HfTiNbN3 [I4mm], at 4.5 GPa; r2SCAN (remark: without LO-TO splitting); highest optical phonon frequency at Γ 669 cm-1